Calculated properties

gas-phase reaction HfCp2Cl2 + Si(O)(OSiH3)2 → Hf(OSi(OSiH3)2(cyclo[CHCHCHCHCH]))CpCl2, second reactant: a molecular model of a silanone, which is an Si=O; surface modeled: silica by ωB97X-D3(BJ) → ΔS‡(298 K, 1 bar) relative to separated reactants on the singlet surface -199.2 J/(mol K), vibrational zero-point component of Δ‡H on the singlet PES referenced to the separated reactants -0.7 kJ mol⁻¹
reduced-density amorphous SiO2, one Cl2 molecule, most stable site in a single supercell, center 3.24 Å from the nearest unperturbed host atom, shortest guest–host distance d(Cl–O) = 3.18 Å, static by r2SCAN+rVV10 (remark: the glass is a bond-switching model) → net Bader charge on the molecule 0.01 e, intramolecular bond length 1.984 Å, Δr_max of the host atoms 0.05 Å, deformation energy of the glass 0.00 eV
surface reaction HI(ads) → H(ads) + I(ads) on Mo(110) by harmonic transition-state theory on optB88-vdW//rev-vdW-DF2 (remark: the same calculation in rev-vdW-DF2 missed its lab check on barriers; the saddle is mainly another motion than the bond's breaking) → log10 of the forward rate constant in s⁻¹ at 200 °C 12.3, log10 of the forward rate constant in s⁻¹ at 300 °C 12.3, log10 of the forward rate constant in s⁻¹ at 400 °C 12.3, lg(k_rev/s⁻¹) at 300 °C, site-normalised, unit coverages -8.4, log10 of the reaction probability per gas-surface collision at 300 °C 0.0
an O vacancy with added NH near the interface of amorphous SiO2 on amorphous InGaZnO4, 3.3 Å into the amorphous InGaZnO4 from interface 1 by HISS (remark: one site in one model; shallow levels aren't counted; the passivant doesn't stay bonded at the defect; includes a wider rearrangement of the stack) → q(EF = E_VBM), a-InGaZnO4 4 e, q(EF = E_CBM), a-InGaZnO4 0.00 e
the aqueous equilibrium [NbOF3(H2O)2] ⇌ [NbOF3(OH)(H2O)]⁻ + H⁺ by PBE0-D3(BJ)/SMD//B3LYP-D4 with 12 explicit outer waters (remark: the same calculation in ωB97M-V/SMD missed its lab check; the method's mean absolute error on like measurements is 2.2 log units) → negative base-10 logarithm of the acid dissociation constant at 25 °C 1.8
CF4 on a Si(100)-(2×1) slab whose dimer atoms each carry one H, molecularly adsorbed at 0.85 per nm² by RPBE-D3//r2SCAN+rVV10 (remark: not checked against measurements) → electronic adsorption energy ΔE_ads, exothermic negative -0.09 eV
bare, unpassivated (110) InP, surface In atom (bonded to 3 P, and to S of the adsorbate; 0.4 Å below the adsorbate-free surface's top heavy atom) beside intact adsorbed EtSH, adsorbed at a surface density of 0.68 × 10¹⁴ per cm² by PBEsol ΔSCF on r2SCAN+rVV10 geometries (remark: its lab check passed, but had no case like this) → indium 3d5/2 core-electron binding energy shift (ΔCEBE) from the same level in the substrate 0.08 eV
aq. H2O2 oxidation of GeH3-SiH3 (Ge-Si bond, SiGe cluster model), 3 extra explicit H2O, [etchant] = 1 M, multistep oxidation pathway by r2SCAN-D4/SMD//B3LYP-D4 (remark: this method missed its lab check; ωB97M-V's barriers for Ge and SiGe are far above those from measured etch rates) → ΔG‡ at 25 °C (maximum rise in G from the reactants or any prior minimum) 89.3 kJ mol⁻¹, log10 of the Eyring rate constant per bond (s⁻¹) at 25 °C and 1 M etchant -2.9